r²SCAN gives HgTl2PbBr4 (C2/m, no. 12) ((100) in-plane biaxial strain of -1.5%) a hole mass (harmonic mean over directions) of 0.507 m_e, an energy relative to the unstrained cell of 1.156 meV/atom and a mean in-plane stress, positive in tension of -0.353 GPa.

HSE predicts that magnesium molybdate (C2/c, no. 15) (remark: doubtful) has a hole mass (harmonic mean over directions) of 1.441 m_e.

rVV10 gives C4H10Se (P1, no. 1) ((010) in-plane biaxial strain of +1%) a hole mass (harmonic mean over directions) of 5.324 m_e.

r²SCAN predicts that MgZn2HgSe4 (I-4, no. 82) has a hole mass (harmonic mean over directions) of 0.292 m_e.

HSE gives 3R-copper scandium oxide (remark: doubtful) a hole mass (harmonic mean over directions) of 3.449 m_e.

mBEEF predicts that barium aluminum niobate (Fm-3m, no. 225) ((111) in-plane biaxial strain of +1%) (remark: doubtful: the result may have an error that comes from the set-up or the analysis) has a hole mass (harmonic mean over directions) of 1.387 m_e.

rev-vdW-DF2 gives cinnabar-type HgSe (P3221) (on the lattice of HgS) a hole mass (harmonic mean over directions) of 0.580 m_e. In the lab, unstrained HgSe (zinc blende, F-43m) shows a hole mass of 0.78 m_e.

SCAN predicts that ScInAl2N4 (P4/mmm, no. 123) (remark: doubtful) has a hole mass (harmonic mean over directions) of 0.562 m_e.

rev-vdW-DF2 predicts that CO2 (Pbcn) (at 1 GPa) (remark: doubtful) has a hole mass (harmonic mean over directions) of 2.716 m_e.

r²SCAN predicts that P2-sodium cobalt oxide (P6_3/mmc, no. 194) has a hole mass (harmonic mean over directions) of 3.958 m_e.

GGA-PBEsol predicts that In2S3 (R-3c) (+5.4% shear strain between [11-20] and [1-100]) has a hole mass (harmonic mean over directions) of 0.621 m_e, an energy relative to the unstrained cell of 5.293 meV/atom and a shear stress of 1.427 GPa.

PBEsol+D3 gives Rb3SbO4 (Imm2, no. 44) (keeping the Cs3SbO4 lattice) (remark: doubtful) a hole mass (harmonic mean over directions) of 4.149 m_e.

SCC-DFTB+LJ (tight binding) predicts that C10H18 (P2_1/c, no. 14) (remark: doubtful) has a hole mass (harmonic mean over directions) of 5.693 m_e.

GGA-PBEsol predicts that Cs3KAg2P2 (Pm) has a hole mass (harmonic mean over directions) of 1.621 m_e, a shear modulus (Hill average) of 8.06 GPa, a Young's modulus (Hill average) of 21.39 GPa, a Poisson's ratio (Hill average) of 0.327 and a longitudinal speed of sound in a polycrystal of 2.596 km/s.

DFT-LDA predicts that CsRbAg6Te4 (C2/m, no. 12) (under uniaxial strain of +1.6% in the [001] direction) (remark: doubtful: the result may have an error that comes from the set-up or the analysis) has a hole mass (harmonic mean over directions) of 0.578 m_e.

r²SCAN+rVV10 predicts that SnGe3Se3Te (Pm, no. 6) (ε_biax = +2.4% in the (001) plane, all other strains zero) has a hole mass (harmonic mean over directions) of 0.500 m_e, an energy relative to the unstrained cell of 6.894 meV/atom and a mean in-plane stress, positive in tension of 1.780 GPa.